Simulation summary

Task: estimate the RPBE result for indium at the (10-12)[1-210] symmetric tilt grain boundary in hcp ruthenium (A = 0.69 nm² per solute) (remark: the same calculation in r2SCAN missed its lab check).
Answer: impurity segregation energy from substitutional solution in bulk ruthenium, energetically most favourable site (negative if bound) -0.67 eV